| Formula | Space group | Functional | Shear modulus G [GPa] | Tensile modulus [GPa] |
|---|---|---|---|---|
| Cs2KSc9Hf6N18 | P-31m | DFT-r2SCAN | 103 | 256 |